PET-OMat-S (machine-learned potential) gives ScGe (P21/m) an atomic volume of 19.4 Å³/atom.

TM predicts that Nb3Ta5Ba2O12 (Fmmm, No. 69) has a N(E) within ~0.4 eV of E_F of 0.223 states/eV per atom.

vdW-DF-cx predicts that the point defect La_Ba^{×} in LaBaO (P4/nmm, No. 129) (24 atoms per supercell) has a N(E) within ~0.4 eV of E_F of 1.173 states/eV per atom.

r2SCAN+SOC predicts that the point defect C_i^{×} in SnLa3O2 (I4/mmm, No. 139) (30-atom simulation cell, with respect to the elemental phases) (remark: doubtful: it includes the strain energy of another functional's geometry) has an E_f of 1.42 eV.

DFT-PBEsol gives the point defect Ge_In in InRh3 (I4/mmm, No. 139) (sublattice concentration 1/8) a N(E) within ~0.4 eV of E_F of 1.022 states/eV per atom.

MACE-MPA-0 (machine-learned potential) predicts that AlV3N (Cmcm, No. 63) has a bulk modulus B_0 of 206 GPa.

r2SCAN+rVV10 predicts that the point defect Lu_Hf in cotunnite hafnium oxide (Pnma, No. 62) (sublattice concentration 1/8) (remark: doubtful: the moment doesn't fit the electron count, so bands are partly filled on this k-mesh) has a cell spin magnetic moment of 0.694 μ_B and a maximum spin magnetic moment on a single atom of 0.079 μ_B.

DFT-HSE06 predicts that the (11-20) face of KFrCl2 (R-3m, No. 166) (thickness t = 9.3 Å) has a calculated E_gap of 5.21 eV.